Calculations on the reaction O-H* + Ru(acac)2(CO)2 → O-Ru(acac)(CO)2* + Hacac (Ru(acac)2(CO)2 = bis(acetylacetonato)dicarbonylruthenium) at a full inhibitor layer of (dimethylamino)trimethylsilane (bound by SiMe3(NMe2) + H* → SiC3H9* + C2H7N; 2.8 per nm²), less one molecule per cell, on a-SiO2 with a surface OH coverage of 4.1 per nm² (1.45 nm² periodic slab, gas held at 10 Pa) with transition-state theory on rev-vdW-DF2//r²SCAN+rVV10 (remark: not checked against measurements; crowded by its periodic images; from a constrained structure, not a true saddle; one patch of a glass that a learned potential made; the slab has a lower form; the top may be a constrained point on the way into the layer; with estimated vibrations) yield a common logarithm of the net per-site reaction rate in s⁻¹ at 150 °C, competition from other reactions ignored of -10.2, a common logarithm of the net per-site reaction rate in s⁻¹ at 250 °C, competition from other reactions ignored of -9.0 and a common logarithm of the net per-site reaction rate in s⁻¹ at 350 °C, competition from other reactions ignored of -8.2.
Calculations on the reaction [C4H7O2]* + Hf(NMe2)4 → NMe2* + [C4H7O2]Hf(NMe2)3* (Hf(NMe2)4 = tetrakis(dimethylamido)hafnium) at a full inhibitor layer of butanoic acid (bound by nPrCOOH + OH* → C4H7O2* + H2O; 5.0 per nm²) on a-HfO2 with a surface OH coverage of 6.7 per nm² (1.19 nm² periodic slab, gas held at 10 Pa) with transition-state theory on rev-vdW-DF2//r²SCAN+rVV10 (remark: not checked against measurements; from a constrained structure, not a true saddle; one patch of a glass that a learned potential made; the final products' energy is unknown; with estimated vibrations) yield a common logarithm of the net per-site reaction rate in s⁻¹ at 150 °C, competition from other reactions ignored of -44.4, a common logarithm of the net per-site reaction rate in s⁻¹ at 250 °C, competition from other reactions ignored of -37.4 and a common logarithm of the net per-site reaction rate in s⁻¹ at 350 °C, competition from other reactions ignored of -32.6.
Calculations on the reaction [C5H14NSi]* + Y(MeCp)3 → MeCp* + [C5H14NSi]Y(MeCp)2* (Y(MeCp)3 = tris(methylcyclopentadienyl)yttrium) at a full inhibitor layer of (dimethylamino)trimethylsilane (bound by SiMe3(NMe2) → SiC5H14N* + ½ H2; 2.0 per nm²) on W (110), bare (1.48 nm² periodic slab, gas held at 10 Pa) with transition-state theory on optB88-vdW//r²SCAN+rVV10 (remark: not checked against measurements; from a constrained structure, not a true saddle; the product can fall back, so it assumes a further step that takes 1 s; with estimated vibrations) yield a common logarithm of the net per-site reaction rate in s⁻¹ at 150 °C, competition from other reactions ignored of -20.0, a common logarithm of the net per-site reaction rate in s⁻¹ at 250 °C, competition from other reactions ignored of -19.4 and a common logarithm of the net per-site reaction rate in s⁻¹ at 350 °C, competition from other reactions ignored of -18.9.
Calculations on the reaction [C6H5N]H* + LaCp3 → [C6H5N]La(C5H5)2* + CpH (LaCp3 = tris(cyclopentadienyl)lanthanum) at a full inhibitor layer of aniline (bound by aniline → C6H6N* + ½ H2; 4.5 per nm²), less one molecule per cell, on pristine (100) surface of TiN (1.78 nm² periodic slab, gas held at 10 Pa) with transition-state theory on rev-vdW-DF2//r²SCAN+rVV10 (remark: not checked against measurements; from a constrained structure, not a true saddle; the final products' energy is unknown; with estimated vibrations) yield a common logarithm of the net per-site reaction rate in s⁻¹ at 150 °C, competition from other reactions ignored of -26.4, a common logarithm of the net per-site reaction rate in s⁻¹ at 250 °C, competition from other reactions ignored of -21.6 and a common logarithm of the net per-site reaction rate in s⁻¹ at 350 °C, competition from other reactions ignored of -18.2.